Calculated properties

Task: estimate the DD-RSH-CAM result for Ni on Al's site in Al7BN8 (space group Cm) (an ordered alloy, on the 4b site with 4 N neighbours at a mean 1.90 Å).
Answer: nearest-neighbour Ni–N distance, charge state +3 1.81 Å, off-center distance of the Ni dopant, charge state +3 0.15 Å, nearest-neighbour Ni–N distance, charge state +2 1.92 Å, off-center distance of the Ni dopant, charge state +2 0.23 Å, nearest-neighbour Ni–N distance, charge state 0 1.88 Å and off-center distance of the Ni dopant, charge state 0 0.01 Å